Q: What does rev-vdW-DF2 give for the CH2CO/Mo(110) adsorption system?
A: The ΔZPE of adsorption is 0.06 eV, the net Bader charge of the adsorbate is -1.16 e, the work-function difference between the surface with and without the adsorbate, one adsorbate per 1.12 nm² is -0.08 eV and the highest harmonic vibrational frequency of the adsorbate is 3102 cm⁻¹.

Q: What does rev-vdW-DF2 give for N(CH3)3(ads) on Al3Ta(110) with Al termination?
A: The ΔZPE of adsorption is 0.07 eV, the net Bader charge of the adsorbate is -0.11 e, the work-function difference between the surface with and without the adsorbate, one adsorbate per 1.4 nm² is -0.78 eV and the highest harmonic vibrational frequency of the adsorbate is 3022 cm⁻¹.

Task: estimate the rev-vdW-DF2 result for CH2NH adsorbed on Si-terminated hexagonal MoSi2(10-11).
Answer: ΔZPE of adsorption 0.1 eV, net Bader charge of the adsorbate -1.28 e, work-function difference between the surface with and without the adsorbate, one adsorbate per 1.07 nm² -0.53 eV and highest harmonic vibrational frequency of the adsorbate 3373 cm⁻¹

Task: estimate the rev-vdW-DF2 result for IrCp(CO)2 adsorbed on Si-terminated IrSi(011) (axes b < a < c).
Answer: ΔZPE of adsorption -0.02 eV, net Bader charge of the adsorbate -1.09 e, work-function difference between the surface with and without the adsorbate, one adsorbate per 1.57 nm² 0.01 eV and highest harmonic vibrational frequency of the adsorbate 3108 cm⁻¹

Q: What does rev-vdW-DF2 give for adsorbed cyclo[C(CH2CH3)(SiCl3)CHCHCHCH] on the Si-terminated NiSi2(111) surface?
A: The ΔZPE of adsorption is 0.01 eV, the net Bader charge of the adsorbate is -1.10 e, the work-function difference between the surface with and without the adsorbate, one adsorbate per 1.54 nm² is 0.04 eV and the highest harmonic vibrational frequency of the adsorbate is 3109 cm⁻¹.

Task: estimate the rev-vdW-DF2 result for Hhfac adsorbed on Al-terminated θ-CuAl2(001) (Hhfac: hexafluoroacetylacetone (enol)).
Answer: ΔZPE of adsorption -0.06 eV, net Bader charge of the adsorbate -3.23 e, work-function difference between the surface with and without the adsorbate, one adsorbate per 1.83 nm² 0.45 eV and highest harmonic vibrational frequency of the adsorbate 3447 cm⁻¹

Q: What does rev-vdW-DF2 give for AlF3* on Al/Co-terminated CoAl(110)?
A: The ΔZPE of adsorption is 0.02 eV, the net Bader charge of the adsorbate is -0.40 e, the work-function difference between the surface with and without the adsorbate, one adsorbate per 0.91 nm² is 0.78 eV and the highest harmonic vibrational frequency of the adsorbate is 827 cm⁻¹.

Q: What does rev-vdW-DF2 give for CH3CCH* on N/Ti-terminated TiN(100)?
A: The ΔZPE of adsorption is 0.06 eV, the net Bader charge of the adsorbate is -0.25 e, the work-function difference between the surface with and without the adsorbate, one adsorbate per 1.07 nm² is 0.07 eV and the highest harmonic vibrational frequency of the adsorbate is 2952 cm⁻¹.